Computed values

| compound | symmetry | system | functional | result |
|---|---|---|---|---|
| TaIrSi | F4̄3m, #216 | - | DFT-r2SCAN | formation enthalpy -0.8 eV/atom |
| SnGe | R-3m | at 2 GPa | rSCAN | theoretical bandgap energy 0.0 eV |
| Cs₂PbZn₂Se₄ | C2/m, #12 | in the Cs₂PbZn₂S₄ lattice | DFT-HSE06 | theoretical direct band gap 2.155 eV |
| CrWSb4 | I422 | - | DFT-PBEsol | density of states within about 0.4 eV of the Fermi energy 0.711 states/eV per atom; spin polarization ratio near the Fermi energy 6.43 %; maximum zone-centre vibrational frequency of the computational cell 194.6 cm^-1; largest local magnetic moment (spin contribution) 2.326 Bohr magnetons; mixing energy relative to CrSb₂ and WSb₂ in the I4/mcm structure -3.337 meV per atom |
| CdLuNO | Pmma, #51 | in the MgLuNO lattice | DFT-r2SCAN | average distance from each atom to its closest neighbor 2.120 angstrom; average distance from the Cd site to its 5 nearest neighbors 2.214 angstrom |
| SrCuBr4 | I4/mcm | - | SevenNet-l3i5 (machine-learned potential) | bulk modulus 28 GPa |
| WCo | P4/mmm, #123 | - | DFT-PBEsol | bulk modulus 309 GPa |
| CdPb3Sn2S6 | Pm | - | PET-MAD-S 1.6 (machine-learned potential) | maximum zone-centre vibrational frequency of the computational cell 266.9 cm^-1; mixing energy relative to Pb₂SnS₃ and Cd₂SnS₃ in the Pmmn structure 7.850 meV per atom |